According to HSEsol+SOC, TaV2 in Cmcm has a density of states within about 0.2 eV of the Fermi energy of 0.925 states/eV per atom.